DFT results

r2SCAN+D3(BJ)-ATM run on Th2NAsO [#156], +1.5% biaxial strain in the (0001) plane finished: mean atomic volume = 20.2 Å3/atom
optB88-vdW run on YLu2F3Br6 [#12], -1% uniaxial strain along [001] finished: E_strain = 0.320 meV per atom, uniaxial stress (tension positive) = -0.354 GPa
r2SCAN+D3(BJ)-ATM run on K3Ta2PO9 [#164] finished: lowest optical phonon frequency at Γ (imaginary shown as negative) = 158.6 cm^-1, average ε_∞ = 4.671, mean long-wavelength refractive index = 2.161, birefringence n_∥ − n_⊥ relative to the optic axis = -0.002
DFT (PBEsol) run on Au2CdHfSe2Te2 [#42] finished: mean atomic volume = 28.9 Å3/atom
r2SCAN+SOC run on Ta3Sn [Pm-3n] finished: calculated band gap = 0.00 eV; vs experiment: band gap = 0 eV (A15, a metal, no gap)
OFR2 run on La3Ti3Al2C2 [#69] finished: formation energy = -0.24 eV atom⁻¹
DFT (PBEsol) run on PtCu [P4mm] finished: mean atomic volume = 13.2 Å3/atom
PET-MAD-S 1.6 (machine-learned potential) run on MgPbSn2Te4 [#10] finished: formation energy = -0.49 eV atom⁻¹
r2SCAN meta-GGA run on Co7In [#225] finished: density ρ = 9.065 g cm⁻³, nearest-neighbor distance averaged over all atoms = 2.575 Å, unit cell dimension a = 7.284 Å, average nearest-neighbor distance at the 12-coordinate Co site = 2.575 Å
r2SCAN meta-GGA run on BaCuGa3 [#107] finished: ρλ along the c-axis = 21.73 10⁻¹⁶ Ω m²
HSE06 hybrid DFT run on RbK3Br4F4 [#38] finished: electron band mass = 1.13 m_0
PBEsol+DMFT run on HfMoS3Te [P3m1], +0.8% biaxial strain in the (0001) plane finished: max. long-lived d moment (PM state) = 0.000 μ_B, largest instantaneous d-electron local moment = 1.786 μ_B, effective mass enhancement = 1.020
HSE06 hybrid DFT run on V2RuNiSn2 [#122] finished: calculated E_g^dir = 0.777 eV
HISS run on ReNi8 [I4/mmm] finished: calculated band gap = 0.00 eV
r2SCAN+SOC run on YScSe2 [#160] finished: mean atomic volume = 22.3 Å3/atom
HSE06+BSE run on ClF [P21/c], at 3 GPa finished: lowest direct exciton binding energy = 2.202 eV